compound & symmetry & system & theory & remark & result \\
\hline
SrMg$_{2}$CO & #156 & (11$\bar{2}$0) face, 3.7 Å thick & GGA-PBEsol & - & mean nearest-neighbor separation 2.126 Å; film thickness measured between the outermost atomic centers 1.890 Å; minimum nearest-neighbour distance 1.951 Å \\
PdNiSi2 & Pmc21 & (010) surface, 17.8 Å film & GGA-PBE & - & mean nearest-neighbor separation 2.348 Å; film thickness measured between the outermost atomic centers 16.59 Å; minimum nearest-neighbour distance 2.309 Å \\
Sr$_{2}$TiSnO$_{6}$ & #87 & (100) face, 11.2 Å thick & GGA-PBEsol & - & mean nearest-neighbor separation 2.043 Å; film thickness measured between the outermost atomic centers 10.59 Å; minimum nearest-neighbour distance 1.750 Å \\
LuScNi$_{2}$Sb$_{2}$ & #160 & (11$\bar{2}$0) face, 4.3 Å thick & GGA-PBEsol & - & mean nearest-neighbor separation 2.461 Å; film thickness measured between the outermost atomic centers 2.352 Å; minimum nearest-neighbour distance 2.329 Å \\
ordered SnS$_{1.75}$Se$_{0.25}$ & #8 & freestanding sheet, 2 ML & PBE+D3(BJ) & - & mean nearest-neighbor separation 2.591 Å; geometric thickness (center to center of the outermost atoms) 9.020 Å; average interlayer distance d 5.877 Å \\
ZrO$_{2}$ & - & (010)-oriented slab, ~8 Å thick, outermost Zr replaced by Hf & GGA-PBE & - & mean nearest-neighbor separation 2.018 Å; geometric thickness (center to center of the outermost atoms) 6.806 Å; substituent–host nearest-neighbor distance in the film 1.913 Å \\
Ta$_{2}$WSi$_{6}$ & #21 & (001) face, 13.1 Å thick & GGA-PBEsol & - & mean nearest-neighbor separation 2.542 Å; film thickness measured between the outermost atomic centers 10.99 Å; minimum nearest-neighbour distance 2.510 Å \\
AlSb & - & (110) face, 10.9 Å thick & GGA-PBEsol & - & mean nearest-neighbor separation 2.652 Å; film thickness measured between the outermost atomic centers 9.216 Å; minimum nearest-neighbour distance 2.631 Å \\
RbC$_{2}$N$_{3}$ & - & (100)-oriented slab, ~9 Å thick, outermost N replaced by As & GGA-PBEsol & - & mean nearest-neighbor separation 1.581 Å; geometric thickness (center to center of the outermost atoms) 8.971 Å; substituent–host nearest-neighbor distance in the film 1.709 Å \\
ordered Hf$_{0.5}$Zr$_{0.5}$O$_{2}$ & #12 & (100) face, 5.9 Å thick & GGA-PBE & doubtful: the cells may differ in a second way, such as a distortion that only some of them made, so their differences needn't come from the stated change & mean nearest-neighbor separation 2.093 Å; film thickness measured between the outermost atomic centers 4.609 Å; minimum nearest-neighbour distance 2.066 Å \\
Bi2Sb2As2Se2Te7 & - & sheet & GGA-PBE & - & mean nearest-neighbor separation 2.907 Å; geometric thickness (center to center of the outermost atoms) 7.404 Å; lattice parameter a 4.209 Å; cell length b 22.01 Å; average distance d$_{avg}$ from Sb to the 6 nearest atoms 3.035 Å; average distance d$_{avg}$ from As to the 6 nearest atoms 2.945 Å \\
Ag3In & - & (111) film, about 10 Å thick, with Bi for the outermost In & GGA-PBEsol & - & mean nearest-neighbor separation 2.865 Å; geometric thickness (center to center of the outermost atoms) 8.301 Å; substituent–host nearest-neighbor distance in the film 2.998 Å \\
cubic BAs & F-43m & (110) surface, 21.9 Å film & GGA-PBEsol & - & mean nearest-neighbor separation 2.053 Å; film thickness measured between the outermost atomic centers 20.61 Å; minimum nearest-neighbour distance 1.999 Å \\
ordered Zr$_{0.5}$Ti$_{0.5}$Si$_{2}$ & #12 & (110) face, 10.5 Å thick & GGA-PBEsol & - & mean nearest-neighbor separation 2.483 Å; film thickness measured between the outermost atomic centers 9.550 Å; minimum nearest-neighbour distance 2.351 Å \\
D024 HfPd$_{3}$ & - & (0001) face, 20.9 Å thick & GGA-PBE & - & mean nearest-neighbor separation 2.767 Å; film thickness measured between the outermost atomic centers 18.58 Å; minimum nearest-neighbour distance 2.712 Å \\
B2 LuAu & Pm-3m & (110) surface, 15.0 Å film & GGA-PBE & - & mean nearest-neighbor separation 3.003 Å; film thickness measured between the outermost atomic centers 12.47 Å; minimum nearest-neighbour distance 2.946 Å \\